First-principles data

We ran PBEsol ΔSCF on r²SCAN+rVV10 geometries on a surface Hf atom (bonded to 6 O, and to O of the adsorbate; 0.8 Å below the adsorbate-free surface's top heavy atom) beside adsorbed atomic O on bare monoclinic HfO2(-111) (coverage 0.76 per nm²) (remark: its lab check passed, but had no case like this; its calibration, in a metal, may not carry over; less sure for a transition metal in a compound) and found that its Hf 4f7/2 core-level binding energy (CLBE, from the surface's pre-adsorption vacuum level, aligned to one measured peak) is 21.16 eV.